DFT results

MACE-MPA-0 (machine-learned potential) gives the point defect Au_Ru in SrRuIr₂Ga₄ (R3̄m, #166) (substitution level 1/4) a substitutional energy of 0.65 eV.
LDA gives the point defect Co_Ni in Ru₅Ni (R32, #155) (substitution level 1/4) (remark: doubtful: it includes the strain energy of another functional's geometry) a substitutional energy of -0.14 eV.